Computed values

r²SCAN+rVV10 gives SnTe2 (P-3m1) an absorption of a small sphere in water (400 to 700 nm) of 13 μm²/μm³ and an absorption of a small sphere in water (700 to 1350 nm) of 4.1 μm²/μm³. r2SCAN meta-GGA gives In₆IrSr₂ (P-3m1) an absorption of a small sphere in water (400 to 700 nm) of 18 μm²/μm³ and an absorption of a small sphere in water (700 to 1350 nm) of 3.9 μm²/μm³. r2SCAN meta-GGA gives La4Pd5Au2 (P2/m) an absorption of a small sphere in water (400 to 700 nm) of 15 μm²/μm³ and an absorption of a small sphere in water (700 to 1350 nm) of 7.8 μm²/μm³. r2SCAN meta-GGA predicts that VNi5In (P4/mmm) has an absorption of a small sphere in water (400 to 700 nm) of 11 μm²/μm³ and an absorption of a small sphere in water (700 to 1350 nm) of 2.4 μm²/μm³. r2SCAN meta-GGA predicts that Ga₂CuMgLa (I-4m2) has an absorption of a small sphere in water (400 to 700 nm) of 18 μm²/μm³ and an absorption of a small sphere in water (700 to 1350 nm) of 6.7 μm²/μm³. r²SCAN+rVV10 predicts that Bi₈Pd₄Ca₃ (Pbam) has an absorption of a small sphere in water (400 to 700 nm) of 21 μm²/μm³ and an absorption of a small sphere in water (700 to 1350 nm) of 4.7 μm²/μm³. r2SCAN meta-GGA predicts that Ti4NiRh3 (P4/mmm) has an absorption of a small sphere in water (400 to 700 nm) of 11 μm²/μm³ and an absorption of a small sphere in water (700 to 1350 nm) of 5.8 μm²/μm³. r2SCAN meta-GGA predicts that ordered Mg₀.₅Zn₀.₅Ni (P4/mmm) has an absorption of a small sphere in water (400 to 700 nm) of 23 μm²/μm³ and an absorption of a small sphere in water (700 to 1350 nm) of 4.8 μm²/μm³.